PtNbHf2 (P4/mmm)
functional: r2SCAN
unscreened plasma frequency: 5.63 eV
r.m.s. Fermi speed: 5.49 ×10⁵ m/s
ρλ: 8.86 ×10⁻¹⁶ Ω m²
lowest Drude plasma frequency: 4.29 eV
ω_p,max: 6.19 eV
figure of merit ρλ along the optimal transport axis: 7.38 ×10⁻¹⁶ Ω m²

NiGdCsO3 (Cmcm)
functional: r2SCAN+U
maximum spin moment within an atomic sphere: 6.85 μB
ΔE (lowest non-altermagnetic order minus lowest altermagnetic order): -11 meV per magnetic atom

Al2Mn2LaC (P4/mmm)
functional: r2SCAN
calculated VBM–CBM gap: 0.00 eV

Pd4SrGe (C2/m)
functional: r2SCAN
ρλ product along the least favorable axis: 23.4 ×10⁻¹⁶ Ω m²